{"formula": "ScF3(100) at its fivefold site", "case": "reaction Sc(CO)* + 3 F* → Sc vacancy + ScF3(CO)(g) at a top Sc atom (originally bonded to 5 F), 1.62 nm^2 surface supercell", "xc": "r2SCAN+rVV10", "remark": "not checked against measurements; the vacancy's form may be peculiar to r2SCAN+rVV10", "energy to desorb the etch product [eV]": 5.48}
{"formula": "transition state of the gas-phase reaction Si(OCH3)3(CH2CH2CH3) + cyclo[NHSiH2NHSiH2] → Si(OCH3)2(CH2CH2CH3)(cyclo[NSiH2NHSiH2]) + CH3OH", "case": "singlet path; second reactant: a molecular model of a silazane ring of two Si; surface modeled: silicon nitride", "xc": "ωB97X-D3(BJ)", "bond-forming H···O distance [Å]": 1.25, "Mayer bond order (MBO) of the H–O bond being formed": 0.42}
{"formula": "bare Si(100) p(2×2) surface with tilted dimers", "case": "Cl atom (in Cl2Ge; bonded to Ge, and to Si of the surface; one of 2 alike) of reacted GeCl4 (split into Cl2Ge (on Si) and 2 × Cl (on Si)), surface coverage 0.85 nm⁻²", "xc": "r2SCAN ΔSCF on r2SCAN+rVV10 geometries", "remark": "not checked against measurements; other products may be lower", "ΔEB(Cl 2p3/2) relative to Ge-bonded Cl in GeCl4 gas [eV]": -1.96, "initial-state component of the Cl 2p3/2 binding energy shift with respect to Cl bound to Ge in gaseous GeCl4 [eV]": 0.47, "Cl 2p3/2 final-state shift (screening part only) vs. Ge-bonded Cl in GeCl4(g) [eV]": -2.43}
{"formula": "α-Al2O3 (0001) (hydroxylated, bridging OH: 15.3 nm⁻²)", "case": "surface O atom (bonded to H and 2 Al, and to Hf of the adsorbate; donating 2 H bonds to O; level with the adsorbate-free surface's top heavy atom; O-Al 1.91 to 2.02 Å, O-adsorbate Hf 2.18 Å) beside the adsorbed product of the step O-H* + HfI4 → O-HfI3* + HI, surface coverage 0.73 nm⁻²", "xc": "r2SCAN+rVV10", "remark": "the product may have lower forms", "d_O-H [Å]": 0.99, "shortest H···acceptor distance for H-bonds donated to O [Å]": 2.01}